First-principles data

At the r2SCAN level, the Pd-Pt-Al compound Pd4Pt4Al (I4/mmm, #139) shows a permittivity at 633 nm (ε1) of -17 and a permittivity at 633 nm (ε2) of 18.